With r2SCAN, we obtain for the (201) surface of tetragonal Ca$_2$Sn$_5$Te$_8$ (space group P4/mmm) (remark: perhaps lowered by a distortion) a surface formation energy of 0.21 J/m^2.
With r2SCAN, we obtain for the (10-1) surface of HfZr4N6 (space group C2/m) a surface formation energy of 1.39 J/m^2.
Calculations on the (211) surface of Ta4Co6Rh5Ir (space group I-4m2) with r2SCAN yield a surface formation energy of 2.76 J/m^2.
With r2SCAN, we obtain for the (100) surface of RhPO4 (space group Imma) (remark: may be polar) a surface formation energy of 1.20 J/m^2.
With r2SCAN, we obtain for the (01$\bar{1}$2) surface of trigonal Bi$_6$Sc$_5$IrTe$_6$O$_{36}$ (space group P321) (remark: may be polar) a surface formation energy of 0.93 J/m^2.
Calculations on the (311) surface of cubic Co$_2$BeAl (space group Fm$\bar{3}$m) (spin-restricted) with PBEsol yield a surface formation energy of 3.05 J/m^2.
With r2SCAN, we obtain for the (110) surface of orthorhombic CaZrO3 (space group Pnma) a surface formation energy of 1.35 J/m^2.
With r2SCAN, we obtain for the (40$\bar{1}$) surface of monoclinic Ba$_3$La$_2$GeS$_4$ (space group Cm) a surface formation energy of 0.43 J/m^2.
Calculations on the (100) surface of monoclinic Sn$_2$SeS (space group P2$_1$/m) with r2SCAN+rVV10 yield a surface formation energy of 0.26 J/m^2.
Calculations on the (001) surface of CuAu-ordered CuAlS$_2$ with r2SCAN+rVV10 yield a surface formation energy of 0.63 J/m^2.
With r2SCAN+U+rVV10, we obtain for the (100) surface of orthorhombic TiO(NO$_3$)$_2$ (space group I2$_1$2$_1$2$_1$) (remark: perhaps lowered by a distortion) a surface formation energy of 0.34 J/m^2.
Calculations on the (110) surface of TiFeOsSi (space group F-43m) (no spin) with r2SCAN yield a surface formation energy of 2.84 J/m^2.